Computed values

We ran r²SCAN on Sr2Ni3Sn5 [Ibam, #72] and found that its volume is 22.2 Å³ per atom.
When Ni14CuGa [Amm2, #38] is calculated with r²SCAN, the volume is 10.7 Å³ per atom.